Simulation summary

Crystal & Symmetry & Theory & Result \\
\hline
monoclinic Cu2ZnSiTeSe3 & #8 & r²SCAN & elastic constant (C44) 41.9 GPa; elastic constant (C55) 41.1 GPa; elastic constant (C66) 19.3 GPa; elastic constant (C15) 0.1 GPa; elastic constant (C25) -0.7 GPa; elastic constant (C35) 0.3 GPa \\
Sc2Pt2Ga3Al & Cm & r²SCAN & elastic constant (C44) 92.1 GPa; elastic constant (C55) 72.7 GPa; elastic constant (C66) 47.6 GPa; elastic constant (C15) -1.0 GPa; elastic constant (C25) 3.1 GPa; elastic constant (C35) 1.2 GPa \\
orthorhombic TiPdPt4 & #65 & r²SCAN & elastic constant (C11) 328 GPa; elastic constant (C12) 204 GPa; elastic constant (C13) 211 GPa; elastic constant (C22) 331 GPa; elastic constant (C23) 191 GPa; elastic constant (C33) 327 GPa \\
monoclinic SnSeS & #12 & r²SCAN+rVV10 & elastic constant (C11) 26.4 GPa; elastic constant (C12) 10.3 GPa; elastic constant (C13) 14.9 GPa; elastic constant (C22) 121 GPa; elastic constant (C23) 30.7 GPa; elastic constant (C33) 112 GPa \\